[r²SCAN+rVV10] SiO2(101) (α-cristobalite, 4.9 single silanols/nm²), band of the rock of CH3 bonded to Si (the highest in wavenumber of 3 such; 3 modes per cell) at the reacting site before the step O-SiMe3* + BCl3 → O-BCl2* + SiMe3Cl (earlier: SiMe3(NMe2) binds at O-H and loses NMe2 as HNMe2), 1.6 nm² surface cell (remark: not checked against measurements): surface-normal component of the infrared intensity per cell = 17 km/mol